{"formula": "HCOOH/Rh(111), clean surface", "case": "molecularly adsorbed at 1.01 per nm²", "xc": "rev-vdW-DF2", "remark": "at best metastable, as a reacted form is lower in r2SCAN+rVV10", "d_min(O_ads-Rh_surf) [angstrom]": 2.15}